| Crystal | Space group | Functional | Remark | ΔHf [eV atom⁻¹] |
|---|---|---|---|---|
| MnGa2Al6 | P-62m | r²SCAN | - | -0.01 |
| CdNaPTe4 | I-4 | MACE-MPA-0 (machine-learned potential) | - | -0.22 |
| titanium germanide (Ti7Ge) | Pm-3 | GGA-PBEsol | - | -0.19 |
| BiCa4Te2Br | I4/mmm | optB88-vdW | - | -1.64 |
| RbSbTe2 | R-3m | GGA-PBEsol | - | -0.51 |
| cesium yttrium indium iodide (CsYIn2I6) | R3 | DFT-LDA | - | -1.37 |
| ordered Rb0.6K0.4I | Immm | r2SCAN+D3(BJ)-ATM | - | -1.85 |
| RbMgBiBr6 | P312 | PET-OMat-S (machine-learned potential) | - | -1.39 |
| ZnMgTi2Sc4N2 | I4/mmm | PET-OMat-S (machine-learned potential) | - | -0.85 |
| intermetallic HfScInAl | I4/mmm | GGA-PBEsol | - | -0.35 |
| Mg2NiSi | P63/mmc | DFT-LDA | - | -0.34 |
| intermetallic PdCuZn2 | Fm-3m | rSCAN | - | -0.33 |
| Ba4B2O6BrCl | P3m1 | optB88-vdW | doubtful: it includes the strain energy of another functional's geometry | -3.06 |
| ScYNaKTe4 | P2/m | DFT-LDA | - | -1.34 |
| CdBeSi2P4 | I-4 | r2SCAN+D3(BJ) | - | -0.32 |
| ordered K0.2Na0.8F | R-3m | DFT-LDA | - | -2.89 |
| V4PtZn | P4/mmm | GGA-PBEsol | - | -0.16 |
| mercury indium chloride (HgInCl) | F-43m | r²SCAN | - | -0.54 |
| calcium mercury iodide (CaHgI2) | R-3m | rev-vdW-DF2 | - | -1.46 |
| BaGe2O5 | C2/c | GGA-PBEsol | - | -2.07 |
| ordered Mg2Ge0.5Sn0.5 | R-3m | r²SCAN | - | -0.29 |
| Pd6TeSe3 | R3 | PET-OMat-S (machine-learned potential) | - | -0.31 |
| intermetallic Zr2RuZn | P4/mmm | AM05 | - | -0.43 |
| In3P2As | C222 | r2SCAN+D3(BJ)-ATM | doubtful: it includes the strain energy of another functional's geometry | -0.37 |
| scandium iridium boride (ScIr3B2) | P6/mmm | r2SCAN+SOC | - | -0.66 |
| Cd7MgSSe7 | P3m1 | WC | doubtful: it includes the strain energy of another functional's geometry | -0.67 |
| intermetallic VPd2Au | P4/mmm | SevenNet-0 (machine-learned potential) | - | -0.21 |
| Cr3Co4Zn | R-3m | GAM | doubtful: it includes the strain energy of another functional's geometry | 0.25 |
| hafnium zirconium tin sulfide (Hf2ZrSnS8) | C2/m | r2SCAN+rVV10 | - | -1.51 |
| intermetallic PtRhCu6 | P4/mmm | r²SCAN | - | -0.06 |
| LuZnAsO | R-3m | r2SCAN+D3(BJ) | - | -1.98 |
| potassium rubidium thallium oxide (KRbTl2O2) | Cm | HSE | - | -0.90 |